First-principles data

YPdZn2Al (Imm2) was studied in r²SCAN, where its cell volume per atom equals 18.2 Å³ per atom.